First-principles data

According to HSE06 hybrid DFT, a neutral zirconium-site vacancy in a sheet of zirconium tritelluride (ZrTe$_{3}$) (supercell of 32 atoms) has a theoretical electronic gap between occupied and empty levels of 0.000 eV.

According to AM05, mercury at the indium position (site 3 of 4) in In$_{2}$AlPSb$_{2}$ (P3m1) (site fraction 1/16) (remark: doubtful: the moment doesn't fit the electron count, so bands are partly filled on this k-mesh) has a theoretical electronic gap between occupied and empty levels of 0.000 eV.

According to SG4, a neutral aluminum-site vacancy (site 3 of 3) in ordered Ga$_{0.25}$Al$_{0.75}$As$_{0.5}$Sb$_{0.5}$ (R3m) (supercell of 32 atoms) has a theoretical electronic gap between occupied and empty levels of 0.000 eV.

According to HSE12, a Na atom occupying a Ba lattice site in Ba2LaRuO6 (R-3) (1 in every 6 substituted) (remark: not the ground state) has a theoretical electronic gap between occupied and empty levels of 0.798 eV, a total magnetization of the cell of 8 μB and a largest atomic spin magnetic moment of 1.937 μB.

At the HSE06 hybrid DFT level, silver at the mercury position (site 2 of 4) in ordered HgS$_{0.125}$Te$_{0.875}$ (Fmm2) (site fraction 1/16) shows a theoretical electronic gap between occupied and empty levels of 0.000 eV.

According to HSE06 hybrid DFT, hafnium pentatelluride (HfTe$_{5}$) (Cmcm) has a theoretical electronic gap between occupied and empty levels of 0.020 eV.

According to sX-LDA, nickel at the silicon position in naquite (iron monosilicide) (site fraction 1/16) (remark: doubtful: the moment doesn't fit the electron count, so bands are partly filled on this k-mesh) has a theoretical electronic gap between occupied and empty levels of 0.000 eV, a total magnetization of the cell of 49.5 μB and a largest atomic spin magnetic moment of 3.497 μB.

At the WC level, selenium at the phosphorus position in RbCd$_{4}$P$_{2}$As (R$\bar{3}$m) (doped with 12.5% selenium) shows a theoretical electronic gap between occupied and empty levels of 0.000 eV.

At the DFT (PBEsol) level, ordered Hg$_{0.5}$Zn$_{0.5}$Se (P$\bar{4}$m2) shows a theoretical electronic gap between occupied and empty levels of 0.000 eV.

According to HSE06 hybrid DFT, a neutral germanium-site vacancy (site 5 of 6) in Ge$_{11}$Si (P$\bar{4}$m2) (supercell of 48 atoms) has a theoretical electronic gap between occupied and empty levels of 0.000 eV.

According to PBEsol0, tantalum at the zirconium position (site 2 of 4) in ordered ZrS$_{1.75}$Se$_{0.25}$ (P3m1) (site fraction 1/12) has a theoretical electronic gap between occupied and empty levels of 0.000 eV.

At the HSE06 hybrid DFT level, nitrogen at the sulfur position in SrTlSCl (R3m) (site fraction 1/7) shows a theoretical electronic gap between occupied and empty levels of 1.712 eV and a total magnetization of the cell of 1 μB.